A surface Ti atom (bonded to H and 8 Si; level with the adsorbate-free surface's top heavy atom) beside intact adsorbed AlEt3 on pristine C54 TiSi2(001) (areal coverage of 0.64 per square nanometer) was studied in PBEsol ΔSCF on r2SCAN+rVV10 geometries (remark: its lab check passed, but had no case like this; the thin slab distorts; the surface is metastable, as it has a lower form; its calibration, in a metal, may not carry over), where its binding energy Eb of the titanium 2p3/2 level with respect to the Fermi energy after calibration to one experimental line equals 453.82 eV.

The reaction Sr-O + H2O → Sr-OH + H-O of one molecule with one Sr-O bond in SrTiO3 (amorphous) (at one 2.41 Å bond picked for a low product, with the attacked Sr bonded to 7 O, and the leaving O to 1 Ti and 3 Sr at angles of 98°, 112° and 116° to the bond) was studied in PBE0-D3(BJ) on r2SCAN+rVV10 geometries (remark: barely checked against measurements; a learned potential made the glass; other bonds change too; probably about 0.2 eV too low, to judge by coupled cluster on molecules; the search is unsure in glasses with a metal; the attacked bond doesn't fully break), where its TS energy (relative to the isolated molecule and bare glass) equals -0.64 eV and its barrier to reaction from the molecule's energetically most favourable state beside the bond equals 0.59 eV.

Within r2SCAN, Sr on Hf's site next to interstitial H in HfZrO4 (Pc) (polar orthorhombic phase, Hf and Zr in alternate (001) planes, charge -1, C1 symmetry, atom: the defect's H, with 1 O, 1 Zr and 1 Hf as neighbours) is found to have a single-atom spring constant k_max along the stiffest direction with all other atoms clamped of 45.7 eV/Å², a second-largest eigenvalue of the single-atom Hessian (all other atoms frozen) of 3.25 eV/Å², a smallest eigenvalue of the on-site force-constant matrix with all other atoms held fixed of 1.49 eV/Å² and a decrease in harmonic zero-point energy on replacing hydrogen with deuterium of 90 meV.

P-doped 4H-SiC (P6₃mc, 1.56% of C sites substituted, 7.6×10²⁰ cm⁻³) (periodically repeated neutral dopants, h site coordinated by 4 Si, r2SCAN lattice constants of the pristine host, site symmetry 3m, no SOC) was studied in LAK on r2SCAN geometries (remark: the same calculation in HSE06 missed its lab check; another form is close in energy, and other methods may prefer it), where its calculated change in Eg with doping (host-like valence edge to host-like conduction edge) equals -0.101 eV.

Within r2SCAN, a freestanding (111) thin film (t = 3.92 nm) of copper (Cu) (Fm-3m) (thickness 19 ML, temperature 300 K, current direction [10-1], resolved by atomic-sphere weights) is found to have a G_surf/G_total (ballistic, surface states having over 75% of their weight within 5 Å of the surface) of 1 %.

Within r2SCAN+rVV10, a loss peak (mostly the Si-H stretch of SiH bonded to three Si; the lower in wavenumber of 2 such) in the infrared difference spectrum (after less before, reacting groups only, field normal to the surface, 20 cm-1 line width) of the step SiHCl3(g) → SiHCl2* + Cl* (at two bonded surface atoms (bare Si and bare Si)) on H-terminated Si(110) (apart from the reaction site) (slab model with a cell area of 1.3 nm²) (remark: the product may have lower forms) is found to have a harmonic frequency of 2135 cm-1.

Within HSE06 ΔSCF on r2SCAN+rVV10 geometries, a C atom (bonded to 2 H, C and S) of intact adsorbed EtSH on dehydrated amorphous SiO2 surface exposing strained silicon atoms and bearing 1.4 free OH groups per square nanometer (areal coverage of 0.69 per square nanometer) (remark: not checked against measurements; one small patch, and a learned potential made the glass; the surface is metastable, as it has a lower form; at best metastable, as a reacted form is lower) is found to have a core-level C 1s binding-energy shift (relative to C bonded to 2 H, C and S in gaseous EtSH) of 0.85 eV.

The reaction SiH2Cl* → SiH* + HCl(g) (elimination from an adsorbed fragment; the group's Cl leaves with one of its own H atoms) at two bonded surface atoms (Ge-SiH2Cl and Ge-H) on H-covered Ge(110) surface, apart from the reacting sites (1.36 nm² simulation cell) was studied in RPBE//r2SCAN+rVV10 (remark: not checked against measurements), where its forward reaction barrier, Ea,fwd equals 2.29 eV, its reverse barrier from the adsorbed products equals 0.19 eV and its Ea,overall incl. desorption (largest energy increase from any state to a later one) equals 2.29 eV.

Within PBEsol on HSE06 geometries, P(O) in α-aluminum(III) oxide (charge 0, spin 1/2, about C2 symmetry, nucleus: Al with 6 O at 1.86 to 1.97 Å, 4.71 Å from the atom with the most spin, mean of 2 alike) (remark: the isotropic part lacks core polarization) is found to have a ²⁷Al Fermi contact coupling A_iso of 14.1 MHz and a ²⁷Al dipolar hyperfine coupling b (A∥ = a_iso + 2b) of 1.46 MHz.

Within r2SCAN, monoclinic (P21/c) ZrO2 with Gd on 12.5% of the cation sites and F on 6.25% of the anion sites (stress-free, one quasi-random Zr28Gd4O60F4 cell) is found to have a tr(ε^S)/3 (static, relative) of 19.4, a lowest principal static dielectric constant at constant strain of 16.5, a median principal value of the static relative permittivity tensor, constant strain of 20.4 and a highest principal component of the static clamped-strain permittivity of 21.2.

Within r2SCAN, an O atom (bonded to 1 In, 1 Ga and 3 Zn; 3.32 Å from the defect) at an O vacancy holding one H (charge -1; as H on metal; the missing O was bonded to 1 Ga and 3 Zn; nearest metals Zn at 1.8 Å, Zn at 1.9 Å, Zn at 2.0 Å, Ga at 3.0 Å and In at 3.3 Å) in a-InGaZnO4 (remark: not checked against measurements; a learned potential made the glass; it may ionize in a larger cell; metals trap two of the electrons, and in HSE06 such forms are almost never as stable as charge +1; without the cell's charged background, about 0.2 eV higher per unit of positive charge; with the core hole its sign may differ) is found to have an initial-state O 1s core-level shift (CLS) from the mean O binding energy in the defect-free film of -0.20 eV and a defect-induced initial-state shift in the O 1s binding energy of the same atom of -0.42 eV.

the aqueous cleavage of the Si-C bond of Si(OH)2F-CH2SiH3 (a cluster model of SiC or SiCO) by water (3 further explicit waters, in pure water, associative path) was studied in ωB97M-V/SMD//B3LYP-D4 (remark: this method missed its lab check), where its electronic energy of the pre-reaction complex with respect to the separated reactants equals -41.7 kJ/mol, its ΔEel(separated reactants → TS1, Si–O formation + 3 H transfers) equals 27.4 kJ/mol, its electronic energy of the intermediate adduct with respect to the isolated reactants equals 15.3 kJ/mol, its E_elec of transition state TS2 (Si–C cleavage with 3-fold H transfer) relative to the sum of the isolated reactant energies equals 124.2 kJ/mol and its Eel(product complex) − Eel(separated reactants) equals -111.8 kJ/mol.